DFT results

The reaction Te-O + H2O → Te-OH + H-O of one molecule with one Te-O bond in a-TeO2 (at one 2.13 Å bond picked as typical, with the attacked Te bonded to 4 O, and the leaving O to 2 Te at an angle of 132° to the bond, before the molecule comes) was studied in r²SCAN+rVV10 (remark: a learned potential made the glass), where its net atomic charge on the attacked Te (Bader) equals 2.35 e and its Bader charge on the leaving O atom equals -1.17 e.